DFT results

At the HSEsol level, an isolated sheet of titanium disulphide shows a CBM depth below vacuum of 5.5 eV.
According to GLLB-SC, monoclinic LiYO$_2$ (+1.2% (001) biaxial strain) has a theoretical minimum direct band gap of 7.577 eV.
According to GLLB-SC, monoclinic ordered PbS$_{0.25}$Se$_{0.5}$Te$_{0.25}$ (Cm) (remark: doubtful) has a hole effective mass (harmonic mean over directions) of 0.142 m_0.
At the WC level, rhombohedral lithium metaniobate (R3c) shows a total-energy difference E − E_C2/c of -52.12 meV per atom.
At the GGA-PBEsol level, monoclinic Ge$_2$Si (C2/m) (-0.5% (001) biaxial strain) shows a maximum distance from Si to its first-shell neighbors of 2.407 angstrom and a (001) out-of-plane strain of 0.318 %.
At the SevenNet-l3i5 (machine-learned potential) level, Sr2SbVO6 (Pm) shows a volume of 16 A^3/atom.
At the GGA-PBE level, Mn3Co3Sn2 (P-4m2) (-1.6% biaxial strain in the (001) plane) shows an average DOS within approximately ±0.2 eV of the Fermi level of 0.975 states/eV per atom, a near-E$_F$ spin polarization of -59.06 % and a largest on-site spin moment of 3.112 Bohr magnetons.
At the LDA level, ZnGeO2 (Cmc21) shows a hole effective mass (harmonic mean over directions) of 0.682 m_0.
At the r²SCAN level, monoclinic ordered Hf$_{0.25}$Ti$_{0.75}$Si (Pm) (-1.5% (001) biaxial strain) shows an average DOS within approximately ±0.2 eV of the Fermi level of 0.275 states/eV per atom, an elastic strain energy of 7.018 meV per atom and an average in-plane stress (σ$_{xx}$ + σ$_{yy}$)/2 (tensile > 0) of -4.664 GPa.
At the GGA-PBE level, Ba2LaSbO6 (Fm-3m) shows a mass density of 6.279 g/cm^3, a ⟨d$_{NN}$⟩ of 2.267 angstrom, a unit cell dimension a of 8.741 angstrom and a mean distance d$_{avg}$ of the 6 nearest atoms from the La site of 2.352 angstrom.
According to GGA-PBEsol, orthorhombic Co$_2$Ni$_3$Si$_{10}$ (Immm) (-2% (001) biaxial strain) has a unit cell dimension a of 3.701 angstrom, a cell parameter along the b axis of 5.229 angstrom, a length of lattice vector c of 19.17 angstrom, a mass density of 5.145 g/cm^3, a ⟨d$_{NN}$⟩ of 2.271 angstrom and a distance from nickel to the closest atom in its first coordination shell of 2.273 angstrom.
At the GGA-PBEsol level, Cs2SnI6 (Fm-3m) shows a longitudinal wave velocity of the polycrystalline aggregate of 1.938 km s⁻¹, an isotropic aggregate V$_S$ of 1.043 km s⁻¹ and a Debye temperature Θ$_D$ from the average sound velocity of 99.05 K.
At the MACE-MPA-0 (machine-learned potential) level, Ti3TaSi4 (Pmmm) shows a bulk modulus of 148 GPa.
According to LAK, monoclinic NbPtTe$_4$ (P2/m) has an average DOS within approximately ±0.2 eV of the Fermi level of 0.583 states/eV per atom.
According to WC, rhombohedral CuAlC$_2$O$_6$ (R$\bar{3}$) (+0.75% (0001) biaxial strain) has a volume of 9 A^3/atom.
According to GGA-PBEsol, behierite (BTaO$_4$) has a Voigt–Reuss–Hill shear modulus of 164.9 GPa, an E$_{VRH}$ of 416.2 GPa, an elastic modulus C$_{11}$ of 585.4 GPa, an elastic modulus C$_{12}$ of 42.41 GPa and an elastic modulus C$_{13}$ of 188.1 GPa.
According to rVV10, orthorhombic AlB$_2$N$_3$ (Fmm2) has an average electron effective mass of 0.65 m_0.
According to GGA-PBE, trigonal ordered CuIn$_{0.5}$Ga$_{0.5}$O$_2$ (P$\bar{3}$m1) (in the unit cell of Cu$_2$InAlO$_4$) has a theoretical minimum direct band gap of 1.274 eV.
According to rev-vdW-DF2, rhombohedral ordered LiTa$_{0.5}$Nb$_{0.5}$O$_3$ (R3) (at p = 7.5 GPa) (remark: doubtful) has an average electron effective mass of 3.28 m_0.
According to MS2, an isolated sheet of WReS$_4$ (biaxially strained in plane by +2%) has an average DOS within approximately ±0.2 eV of the Fermi level of 0.521 states/eV per atom.
According to PBE+D3(BJ), rhombohedral ordered In$_{0.5}$Ga$_{0.5}$Se (R3m) has a unit cell dimension a of 3.897 angstrom, a length of lattice vector c of 24.46 angstrom, a mass density of 5.303 g/cm^3 and a ⟨d$_{NN}$⟩ of 2.572 angstrom.
At the MACE-MPA-0 (machine-learned potential) level, Ta3WVC5 (Imm2) (+2% biaxial strain in the (001) plane, other dimensions held) shows an elastic strain energy of 20.67 meV per atom and an average in-plane stress (σ$_{xx}$ + σ$_{yy}$)/2 (tensile > 0) of 14.73 GPa.
According to GGA-PBE, Zr7NbC4 (R3m) (on the lattice of Ti7NbC4) has an average DOS within approximately ±0.4 eV of the Fermi level of 0.508 states/eV per atom.
According to PBE+D3(BJ), monoclinic ordered Al$_2$Se$_{1.5}$Te$_{1.5}$ (P2/m) has a volume of 24 A^3/atom.
According to rev-vdW-DF2, monoclinic SnReS$_4$ (P2/m) has a volume of 20 A^3/atom.
According to HSEsol, monoclinic MnSb$_2$S$_4$ has a magnetization M of 0.7 Bohr magnetons per atom.
At the GGA-PBE level, ZrMoN2 (P-3m1) shows an enthalpy of formation of -0.9 eV atom⁻¹.
At the LDA level, trigonal In$_2$AlSb$_3$ (P3m1) shows a bulk modulus of 50 GPa.
At the GGA-PBE level, monoclinic Pd$_3$PtGe$_2$Si$_2$ (Pm) shows an average DOS within approximately ±0.2 eV of the Fermi level of 0.278 states/eV per atom.
According to PBE+D3(BJ), trigonal Zn$_2$PCl (P3m1) (+1.5% (0001) biaxial strain) has a volume of 22 A^3/atom.
According to EAM (force field), orthorhombic W$_4$Ag$_3$ (Fmm2) (remark: without LO-TO splitting) has a top zone-centre optical mode of 223 cm⁻¹.
At the LDA+U level, Ba2FeNbO6 (P4/mmm) (remark: not the ground state; doubtful) shows a volume of 13 A^3/atom.